harmonic transition-state theory on rev-vdW-DF2 gives the reaction AlHCl2* → AlCl2* + H* on Al/Cu-terminated θ-CuAl2(101) (remark: this method missed its lab check on barriers) a log10(kf/s⁻¹) at 200 °C of 11.8, a log10(kf/s⁻¹) at 300 °C of 12.2, a log10(kf/s⁻¹) at 400 °C of 12.4, a log10 of the reverse rate constant in s⁻¹ at 300 °C, per site at unit coverages of 10.3 and a log₁₀ of the surface reaction probability per collision from the gas phase at 300 °C of 0.0.

harmonic transition-state theory on optB88-vdW//rev-vdW-DF2 gives the reaction IrCp(CO)2* → IrCp(CO)* + CO* on Ir(111) precovered with 5.6 CO per nm² (surface cell area 1.61 nm²) (remark: the same calculation in rev-vdW-DF2 missed its lab check on clean surfaces' barriers; an adsorbate's ring lies on the surface, and has nearly left its metal; may be too fast, as any rise to the separated fragments isn't counted) a log10(kf/s⁻¹) at 200 °C of 10.5, a log10(kf/s⁻¹) at 300 °C of 10.8 and a log10(kf/s⁻¹) at 400 °C of 11.1.

harmonic transition-state theory on r²SCAN+rVV10//rev-vdW-DF2 predicts that the elementary step MoI4* → MoI3* + I* on H-covered Mo(110) with 10.7 preadsorbed H atoms per nm² (surface cell area 1.12 nm²) (remark: the same calculation in rev-vdW-DF2 missed its lab check on clean surfaces' barriers; it may split as it lands; the barrier may be too high, as the path starts above the reactants' lowest state; may be too fast, as any rise to the separated fragments isn't counted) has a log10(kf/s⁻¹) at 200 °C of 3.2, a log10(kf/s⁻¹) at 300 °C of 4.8 and a log10(kf/s⁻¹) at 400 °C of 5.9.

harmonic transition-state theory on RPBE//rev-vdW-DF2 gives the reaction Rh(acac)(cod)* → Rh(acac)* + cod* on Rh(211) precovered with 7.3 CO per nm² (1.78 nm² cell, acac: acetylacetonate, cod: 1,5-cyclooctadiene) (remark: DFT didn't follow the whole path; may be too fast, as any rise to the separated fragments isn't counted; the reactant is unbound in this method, so this means little) a log10(kf/s⁻¹) at 200 °C of -25.1, a log10(kf/s⁻¹) at 300 °C of -18.5 and a log10(kf/s⁻¹) at 400 °C of -13.8.